First-principles data

Within r2SCAN+rVV10, an SnS-type monolayer of SiS (relaxed from a polar start) (remark: not checked against measurements; another form is lower than the polar one) is found to have a min. Si-S bond length (Si CN 3) of 2.28 Å and a largest Si-S separation within the 3-atom coordination shell of Si of 2.33 Å.